Within r²SCAN, Y2GaSn2 (C2/m, monoclinic) is found to have a resistivity–mean free path product along the worst axis of 64.0 ×10⁻¹⁶ Ω m².

Sr2Zn4GaSi3 (P-4m2, tetragonal) was studied in r²SCAN, where its resistivity–mean free path product along the worst axis equals 107 ×10⁻¹⁶ Ω m².

Within r²SCAN, Sc6CSe2 (P2_1/c, monoclinic) is found to have a resistivity–mean free path product along the worst axis of 39.6 ×10⁻¹⁶ Ω m² and a degree of transport spin polarisation of 6 %.

Within r²SCAN, Ti5Co4Zn (P4/mmm, tetragonal) is found to have a resistivity–mean free path product along the worst axis of 187 ×10⁻¹⁶ Ω m².

Within r²SCAN, MgIn4Ga4 (I4/mmm, tetragonal) is found to have a resistivity–mean free path product along the worst axis of 9.62 ×10⁻¹⁶ Ω m².

ScMg2 (P6/mmm, hexagonal) was studied in r²SCAN, where its resistivity–mean free path product along the worst axis equals 13.8 ×10⁻¹⁶ Ω m² and its degree of transport spin polarisation equals -8 %.

Within r²SCAN, Nb6FeRu5 (C2/m, monoclinic) is found to have a resistivity–mean free path product along the worst axis of 21.5 ×10⁻¹⁶ Ω m².

Rh2TaSn (I4/mmm, tetragonal) was studied in r²SCAN, where its resistivity–mean free path product along the worst axis equals 16.9 ×10⁻¹⁶ Ω m² and its degree of transport spin polarisation equals 20 %.